First-principles data

m-hafnium oxide, H_i-F_O associate, at the O site with 4 Hf neighbors (average distance 2.20 Å), spin moment 1 μB in the -1 charge state and 0 μB in the -2 charge state, with the -1 charge state in a metastable structure by DD-r2SCAN (remark: it has rearranged away from the named sites; one charge is never the lowest (negative U); such values missed their lab check) -> energy released on relaxing charge state -1 from the equilibrium geometry of charge state -2 to its own 1.00 eV, Huang–Rhys factor for lattice relaxation after the charge-state change -2 → -1, evaluated in charge state -1 31, effective phonon energy at charge -1, -1/-2 configuration coordinate 26 meV, energy released on relaxing charge state -2 from the equilibrium geometry of charge state -1 to its own 0.89 eV, Huang–Rhys factor for lattice relaxation after the charge-state change -1 → -2, evaluated in charge state -2 26, effective phonon energy at charge -2, -1/-2 configuration coordinate 27 meV
silicon-I, N_Si, N↑ − N↓ equivalent to 1 μB at q = 0 and 0 μB at q = -1 by DFT-HSE06 (remark: such values missed their lab check) -> energy released on relaxing charge state 0 from the equilibrium geometry of charge state -1 to its own 0.27 eV, Huang–Rhys factor for lattice relaxation after the charge-state change -1 → 0, evaluated in charge state 0 12, effective phonon energy at charge 0, 0/-1 configuration coordinate 24 meV, energy released on relaxing charge state -1 from the equilibrium geometry of charge state 0 to its own 0.18 eV, Huang–Rhys factor for lattice relaxation after the charge-state change 0 → -1, evaluated in charge state -1 8.5, effective phonon energy at charge -1, 0/-1 configuration coordinate 21 meV
β-silicon nitride, P_N, at the N site with 3 Si neighbors (average distance 1.74 Å), spin moment 1 μB in the +1 charge state and 0 μB in the 0 charge state, with the +1 charge state in a metastable structure by DFT-r2SCAN (remark: one charge is never the lowest (negative U); such values missed their lab check) -> energy released on relaxing charge state 0 from the equilibrium geometry of charge state +1 to its own 1.05 eV
wurtzite GaN [P63mc], interstitial Ru, net spin 0 μB at charge +2 and 1 μB at charge +1 by DFT-HSE06 (remark: one charge is never the lowest (negative U); such values missed their lab check) -> energy released on relaxing charge state +2 from the equilibrium geometry of charge state +1 to its own 0.96 eV, Huang–Rhys factor for lattice relaxation after the charge-state change +1 → +2, evaluated in charge state +2 26, effective phonon energy at charge +2, +2/+1 configuration coordinate 33 meV, effective phonon energy at charge +1, +2/+1 configuration coordinate 30 meV, PL FWHM (0 K, hole capture, initial charge +1) 0.46 eV
alpha-quartz SiO2 [P3221], Cu on Si's site, net spin 2 μB at charge -1 and 1 μB at charge -2 by DFT-HSE06 (remark: such values missed their lab check) -> energy released on relaxing charge state -1 from the equilibrium geometry of charge state -2 to its own 1.04 eV, Huang–Rhys factor for lattice relaxation after the charge-state change -2 → -1, evaluated in charge state -1 24, effective phonon energy at charge -1, -1/-2 configuration coordinate 32 meV, energy released on relaxing charge state -2 from the equilibrium geometry of charge state -1 to its own 1.06 eV, Huang–Rhys factor for lattice relaxation after the charge-state change -1 → -2, evaluated in charge state -2 26, effective phonon energy at charge -2, -1/-2 configuration coordinate 32 meV
4H-silicon carbide, Si_C, k configuration on the C sublattice, M(q = +1) = 1 μ_B, M(q = 0) = 0 μ_B by DD-r2SCAN (remark: such values missed their lab check) -> energy released on relaxing charge state +1 from the equilibrium geometry of charge state 0 to its own 0.31 eV, Huang–Rhys factor for lattice relaxation after the charge-state change 0 → +1, evaluated in charge state +1 4.3, effective phonon energy at charge +1, +1/0 configuration coordinate 63 meV, energy released on relaxing charge state 0 from the equilibrium geometry of charge state +1 to its own 0.38 eV, Huang–Rhys factor for lattice relaxation after the charge-state change +1 → 0, evaluated in charge state 0 4.7, effective phonon energy at charge 0, +1/0 configuration coordinate 72 meV